Calculated properties

1. delafossite YCuO2 (R-3m, rhombohedral), La_{Y}, 1 of 7 replaced: DFT (PBEsol) substitution energy 0.6 eV
2. Pd2AgSn(110) (Fm-3m, cubic), film thickness 6.8 Å: HSE12 density of states within about 0.2 eV of the Fermi level 0.364 states/eV per atom
3. In6GaN2As5 (R3m, rhombohedral): HISS density of states within about 0.4 eV of the Fermi level 0.054 states/eV per atom
4. Cu4Hg2Si2Te5S3 (P1): r2SCAN meta-GGA mean electron effective mass 0.16 m_e
5. Sc2IrInO8 (Cmmm, orthorhombic), neutral Va_{O} (next to 1 In and 2 Sc), 24-atom supercell, referenced to the pure elements: MACE-MPA-0 (machine-learned potential) formation energy 1.0 eV
6. B2 TiRu (Pm-3m): revTPSS density of states within about 0.4 eV of the Fermi level 0.278 states/eV per atom
7. Ta3PbS6 (P6_3/mcm, hexagonal), Sb_{Ta} (site 1 of 2), 1 of 12 replaced: HSE06 hybrid DFT (remark: doubtful: it includes the strain energy of another functional's geometry) substitution energy 5.4 eV
8. VMo4Si3 (I4/mcm), (101) surface, 4.3 Å film: r2SCAN meta-GGA mean distance to the nearest neighbour 2.460 Å, distance between the film's outermost nuclei 2.789 Å, shortest distance between two atoms 2.355 Å
9. CdZn5O6 (Pm), Al substituting for Zn (site 4 of 5), 1 in 10: r2SCAN meta-GGA lattice constant a 5.724 Å, lattice constant b 3.249 Å, lattice constant c 7.990 Å, mean distance from the doped site to its 4 nearest neighbours 1.789 Å, change in volume per atom -0.560 %
10. In2AlAs3 (C2), Hg substituting for In (site 3 of 3), 25% Hg: r2SCAN meta-GGA lattice constant a 13.44 Å, lattice constant b 5.988 Å, lattice constant c 8.352 Å, mean distance from the doped site to its 4 nearest neighbours 2.637 Å, change in volume per atom -0.252 %
11. VP4 (C2/c, monoclinic): DFT (PBEsol) density of states within about 0.4 eV of the Fermi level 0.439 states/eV per atom
12. zinc-blende CdTe (F-43m), Nb substituting for Cd, 6.25% Nb: DFT-LDA (remark: doubtful: the moment doesn't fit the electron count, so bands are partly filled on this k-mesh) net spin moment of the cell 2.749 μB, largest spin moment on one atom 1.524 μB
13. SnGeSi (I-4m2, tetragonal), neutral Va_{Ge}, 30-atom supercell, referenced to the pure elements: HSE06 hybrid DFT (remark: doubtful: it includes the strain energy of another functional's geometry) formation energy 2.7 eV
14. CsVS2(100) (C2/c, monoclinic), film thickness 10.2 Å: MS1 work function 3.0 eV
15. RbGaSbH(11-20) (P3m1, trigonal), film thickness 8.7 Å: r2SCAN meta-GGA electron affinity 2.5 eV
16. NiTl6 (P4/mmm, tetragonal): DFT (PBEsol) volume 26 Å³/atom
17. CoC (Fm-3m): r2SCAN meta-GGA lattice constant a 3.982 Å, density 7.465 g/cm³, mean distance to the nearest neighbour 1.991 Å, mean distance from Co to its 6 nearest neighbours 1.991 Å
18. Ti4W (P2_1/m, monoclinic): r2SCAN meta-GGA formation energy 0.1 eV/atom
19. SrSiO3 (Pna21), (010) surface, 5.6 Å film: DFT (PBEsol) ionization energy 5.3 eV
20. CaCrF5 (C2/c, monoclinic): PBEsol0 theoretical widest gap near the Fermi level 5.311 eV, theoretical gap between filled and empty levels 5.311 eV, largest spin moment on one atom 2.547 μB
21. Fr2AgGaF6 (Fm-3m, cubic), neutral Va_{F}, cell size N_atoms = 30: HSE06 hybrid DFT theoretical widest gap near the Fermi level 3.363 eV, theoretical gap between filled and empty levels 0.000 eV
22. CsInVCl6(11-20) (P312, trigonal), film thickness 13.0 Å: HSE06 hybrid DFT (remark: not the ground state) largest spin moment on one atom 2.610 μB
23. TaNi7As2 (I4/mmm, tetragonal), neutral Va_{Ta}, cell size N_atoms = 50: DFT (PBEsol) density of states within about 0.4 eV of the Fermi level 0.503 states/eV per atom
24. MnP-type FeAs(001) (Pnma, orthorhombic), film thickness 8.9 Å: HSEsol (remark: not the ground state) density of states within about 0.2 eV of the Fermi level 0.214 states/eV per atom, spin polarisation near the Fermi level 42.11 %, largest spin moment on one atom 2.873 μB
25. PdNi6 (R-3m): mBEEF (remark: doubtful: it includes the strain energy of another functional's geometry) formation energy 0.0 eV/atom
26. Sb2Te5, neutral Sb-on-Te antisite (4-fold site) in a sheet, 35-atom cell: HSE06 hybrid DFT theoretical widest gap near the Fermi level 0.894 eV, largest spin moment on one atom 0.112 μB
27. orthorhombic LaInO3, Rh_{In}, 1 of 8 replaced: PET-MAD-S 1.6 (machine-learned potential) substitution energy 2.1 eV
28. MnCO3(001) (P2/c, monoclinic), film thickness 11.6 Å: r²SCAN+rVV10 (remark: not the ground state) net magnetic moment 1.0 μB/atom
29. CuZnCr4S8 (I-4m2, tetragonal): PBEsol+DMFT largest lasting moment of a d shell in the paramagnet 3.040 μB, largest instantaneous moment of a d shell 3.280 μB
30. BaCuGe3, thin film exposing the (100) face, thickness ≈ 9 Å, indices referred to the ordered cell, Pt substituted for the outermost Cu: DFT (PBEsol) (remark: doubtful) density of states within about 0.2 eV of the Fermi level 0.367 states/eV per atom
31. Al2Ga2PSb3 (Amm2, orthorhombic): MACE-MPA-0 (machine-learned potential) formation energy -0.2 eV/atom
32. Ca2Zn2SiGe (P-6m2, hexagonal), neutral Va_{Zn} (next to 3 Si), cell size N_atoms = 24: rMS-RPBEl density of states within about 0.4 eV of the Fermi level 0.242 states/eV per atom